Calculated properties

compound	symmetry	system	theory	ε∞ (AMSET input)
BeO	F-43m	temperature: 300, bands: hse06, carriers: holes, doping: 19	perturbation theory (r²SCAN)	3.0
MgLi2S2	P-3m1	temperature: 300, bands: hse06, carriers: holes, doping: 19	perturbation theory (r²SCAN)	4.2
BiLiCs2Br6	P-3m1	temperature: 300, bands: hse06, carriers: holes, doping: 19	perturbation theory (r²SCAN)	3.5
Be2GeO4	P2_1/c	temperature: 300, bands: hse06, carriers: electrons, doping: 19	perturbation theory (r²SCAN)	3.0
PtRb2Te2	Immm	temperature: 300, bands: hse06, carriers: holes, doping: 19	perturbation theory (r²SCAN)	6.2
Mg2Zn3SeS4	I-4m2	-	perturbation theory (r²SCAN)	4.8
KNaNb2N4	I-4	temperature: 300, bands: hse06, carriers: holes, doping: 19	perturbation theory (r²SCAN)	5.9
ReLaCaH6	F-43m	temperature: 300, bands: hse06, carriers: holes, doping: 19	perturbation theory (r²SCAN)	6.0